crystal & symmetry & system & theory & remark & total mass-weighted distortion ΔQ (+2/+1) [amu^½ Å] & maximum atomic displacement between charge states +2 and +1 [Å] \\
\hline
HfSiO4 & I41/amd & N on O's site, net spin 1 μB at charge +2 and 0 μB at charge +1, in a metastable form at charge +2 & DFT-r2SCAN & one charge is never the lowest (negative U); the same atoms are lower as another defect; the spin is unsure & 2.36 & 0.20 \\